Simulation summary

harmonic transition-state theory on RPBE//rev-vdW-DF2 predicts that the splitting of surface-bound SiHCl$_{3}$ into adsorbed SiHCl$_{2}$ and one chlorine adatom on the silicon-terminated (10$\bar{1}$2) face of TaSi$_{2}$ precovered with 6.5 iodine atoms per square nanometer (slab area 1.53 × 10⁻¹⁴ cm² per cell) (remark: the surface itself rearranges; the layer rearranges into a higher form than its reference, and a lower one may exist; an adsorbed state may be short-lived; the search may have missed a lower arrangement of the layer) has a log10 k$_{b}$ (s⁻¹ per site, unit coverages) at 300 °C of -0.3.
harmonic transition-state theory on rev-vdW-DF2 gives the reaction SiH$_{2}$Cl$_{2}$* → SiH$_{2}$Cl* + Cl* on Si-terminated NbSi$_{2}$(10$\bar{1}$2) precovered with 7.8 CH$_{3}$ per nm² (slab area 1.53 × 10⁻¹⁴ cm² per cell) (remark: this method missed its lab check on clean surfaces' barriers; the surface itself rearranges; the layer rearranges into a higher form than its reference, and a lower one may exist; may include a further rebuilding of the surface) a log10 k$_{b}$ (s⁻¹ per site, unit coverages) at 300 °C of 1.0.